La₃LuO₆ (Cm, No. 8) | HSE | computed band gap 5.4 eV
YSc2In2N5 (R3m), +1.5% uniaxial strain along [1-100] | GGA-PBE | computed band gap 0.8 eV
ordered Hf₀.₅Zr₀.₅O₂ (P4̄m2, No. 115) | GW (G0W0 from PBE) | computed band gap 5.8 eV
Sr₂CaTi₂O₇ (I4mm, No. 107), +0.75% strain applied along the [001] axis | r²SCAN | computed band gap 2.3 eV